crystal & space group & functional & result \\
\hline
Ca2MnO3F & P4/nmm & PBE+U & formation energy -3.01 eV/atom \\
tantalum niobium germanide Ta2NbGe6 & #21 & DFT (PBEsol) & lattice constant a 4.941 Å; lattice constant b 8.560 Å; lattice constant c 6.739 Å; density 10.38 g/cm³; mean distance to the nearest neighbour 2.654 Å \\